Computed values

formula; system; method; remark; energy of the segregated solute minus that of the solute on a substitutional site in bulk Mo [eV]
Si at the Σ11 (113)[1-10] symmetric tilt grain boundary in bcc Mo; substituting on the most compressed Mo site, one solute atom per 0.99 nm²; r2SCAN meta-GGA; this method missed its lab check; -1.39